Simulation summary

## C2/m CoGe(001) on P63/mmc YCuO2(10-10)
r²SCAN+rVV10 results
remark: this method failed a lab check: work of separation
work of separation: 1.66 J m-2

## Pm-3m NbIr3(111) on P42/mnm TaO2(100)
r²SCAN+rVV10 results
work of separation: 3.07 J m-2
shortest nearest-neighbor distance across the interface: 2.08 angstrom
contact potential difference: 0.883 eV

## film of cobalt(0001) [P63/mmc] on tungsten(111) [Im-3m]
r²SCAN+rVV10 results
work of separation: 5.34 J m-2
shortest nearest-neighbor distance across the interface: 2.60 angstrom
contact potential difference: 0.516 eV

## film of yttrium phosphide (100) [Fm-3m] on PrPt2(100) [Fd-3m], coincidence cell 3
r²SCAN+rVV10 results
work of separation: 1.93 J m-2
shortest nearest-neighbor distance across the interface: 2.39 angstrom
contact potential difference: -0.152 eV

## film of gallium selenide (0001) [P63/mmc] on scandium vanadate (101) [I41/amd]
r²SCAN+rVV10 results
work of separation: 0.362 J m-2
shortest nearest-neighbor distance across the interface: 2.97 angstrom
interface dipole potential: -0.163 eV

## Ti-terminated 211 MAX-structured Ti2AlN(0001) with a calcium(111) overlayer
r²SCAN+rVV10 results
work of separation: 2.34 J m-2
W_adh (upper limit 2 × metal surface energy): 1.12 J m-2
wetting angle: 0 °
separation between the metal and substrate slabs: 2.85 angstrom

## film of ZrMo2(111) [Fd-3m] on magnesium diboride (10-11) [P6/mmm], coincidence cell 4
r²SCAN+rVV10 results
work of separation: 3.84 J m-2
shortest nearest-neighbor distance across the interface: 2.12 angstrom
contact potential difference: 1.19 eV

## film of strontium metavanadate (100) [Pnma] on Ca2AsI(0001) [R-3m]
r²SCAN+rVV10 results
work of separation: 0.492 J m-2
shortest nearest-neighbor distance across the interface: 2.28 angstrom
interface dipole potential: 1.47 eV